Computed values

According to r2SCAN+rVV10, a W atom (bonded to 5 Cl, and to 2 Si and 2 Ti of the surface) of intact adsorbed WCl5 on bare (001) surface of C54-TiSi2 (surface coverage 0.64 nm⁻²) (remark: the thin slab distorts; the surface is metastable, as it has a lower form; at best metastable, as a reacted form is lower) has a length of the shortest tungsten–chlorine bond of 2.38 Å, a longest W–Cl bond of 2.62 Å, a distance from adsorbate W to the bonded surface Si atom of 2.49 Å, a distance from W to the nearest surface Ti atom of 3.09 Å, a max. W-Ti bond length (adsorbate-substrate) of 3.10 Å and a z − z(top heavy atom of the adsorbate-free surface) of 2.0 Å.